Computed values

With DFT (r2SCAN), we obtain for Ca2HfZrO6 in P21/c a mean electron mass of 1.00 electron masses.

Calculations on monoclinic InGa2N3 in Cc, #9 with DFT (r2SCAN) yield a distance to the next valence band of 0.00 eV.

Calculations on monoclinic PdCu2Ga8 in C2/m, #12 with DFT (r2SCAN) yield an interband ε2 (0.5 eV) of 167, an interband ε2 (0.75 eV) of 112, an interband ε2 (1 eV) of 78, an interband ε2 (1.25 eV) of 52, an interband ε2 (1.5 eV) of 38 and an interband ε2 (2 eV) of 27.

With r2SCAN shifted to the HSE06 gap, we obtain for rhombohedral ThCdAsN in R-3m, #166 a refractive index at long wavelengths of 3.20, an electronic permittivity of 10.2, a refractive index at 589 nm of 3.67, a birefringence at long wavelengths of 0.269, a birefringence at 589 nm of 0.350 and an onset of direct absorption at 1 per μm of 1.66 eV.